Calculated properties

formula & space group & system & method & remark & result \\
\hline
In2Au2Sn & P21/m & - & HSE & - & density of states N(E) averaged over approximately E_F ± 0.2 eV 0.286 states/eV per atom \\
Ti₂V₃Fe & R3̄m & neutral antisite Fe on the vanadium sublattice (Fe_V), 24 atoms per supercell & HISS & - & density of states N(E) averaged over approximately E_F ± 0.4 eV 0.488 states/eV per atom \\
Zr₂Ni₇(001) surface & C2/m & 6.0 Å slab & r²SCAN & - & calculated E_g 0.00 eV \\
Ca₂MgPAs & Cmc2₁ & - & GGA-PBEsol & - & hole effective mass (harmonic mean over directions) 1.584 m0; Hill-averaged shear modulus G_H 31.95 GPa; Young's modulus E in the Hill approximation 78.96 GPa; Poisson's ratio (Hill) 0.236; speed of sound (longitudinal, polycrystalline) 5.621 km s⁻¹ \\
LuBiO₄ & P2/c & - & r²SCAN & doubtful & hole effective mass (harmonic mean over directions) 1.418 m0 \\
WMo₂O₆ & P4₂/mnm & - & PBEsol+DMFT & - & highest long-lived on-site d-electron moment in the paramagnetic (PM) phase 0.211 μ_B; highest instantaneous on-site magnetic moment of the d electrons 1.663 μ_B; quasiparticle mass enhancement factor m*/m_b 1.181 \\
TaW4 & I4/m & neutral Ta vacancy, 25-atom cell, Ta-rich & SevenNet-l3i5 (machine-learned potential) & - & E_f 3.72 eV \\
Rh₃Cu₄ & I4/mmm & - & rev-vdW-DF2 & - & density of states N(E) averaged over approximately E_F ± 0.4 eV 0.990 states/eV per atom \\
Nb₆PtGa(100) surface & I4/mmm & 7.1 Å slab & HSE & - & calculated E_g 0.00 eV \\
PbTe2 & I4/mcm & (100) surface, 3.4 Å film & r²SCAN & - & average nearest-neighbor distance 2.956 angstrom; film thickness t from the outermost nuclear positions 1.576 angstrom; minimum nearest-neighbour distance 2.828 angstrom \\
KICl₂(001) surface & C2/c & 4.3 Å slab & HSE & - & calculated E_g 3.81 eV \\
SnW₂MoS₈ & Pmm2 & P replacing S (PS) (next to 1 Mo and 2 W), on 1 of 16 sublattice sites & r2SCAN+D3(BJ) & - & density of states N(E) averaged over approximately E_F ± 0.4 eV 0.268 states/eV per atom \\
TiRhCu4 & F-43m & neutral Ti-on-Rh antisite, 24-atom cell, from the pure elements & HSE & doubtful: it includes the strain energy of another functional's geometry & E_f 1.32 eV \\
Y₄Al₂O & - & (100) film, ~11 Å thick, indexed on the ordered crystal's axes, outermost Y replaced by Sc & GGA-PBEsol & - & work function 3.13 eV \\
Ga₃NAsSb(100) surface & Imm2 & 3.7 Å slab & r²SCAN & - & work function 4.50 eV \\
Y₅ZrN₆(010) surface & C2/m & 5.1 Å slab & GGA-PBEsol & - & calculated E_g 0.00 eV \\